DFT results

spinel zinc gallate, Ga monovacancy (VGa) by r2SCAN with HSE06 band edges → full width at half maximum of the emission band at 300 K for electron capture at charge -2 0.64 eV
α′-gallium(III) sulfide (space group Cc), Zn replacing Ga (ZnGa), on the 4a site, fractional coordinates 0.16, 0.4, 0.49 by r2SCAN with HSE06 band edges (remark: further charges may be stable) → full width at half maximum of the emission band at 300 K for electron capture at charge 0 0.37 eV
rhombohedral lithium niobate (space group R3c), Co replacing Nb (CoNb) by r2SCAN with HSE06 band edges (remark: further charges may be stable) → full width at half maximum of the emission band at 300 K for electron capture at charge -1 0.62 eV
Li₄InAsO₆ (space group C2), Si replacing As (SiAs) by r2SCAN with HSE06 band edges (remark: further charges may be stable) → full width at half maximum of the emission band at 300 K for electron capture at charge 0 0.79 eV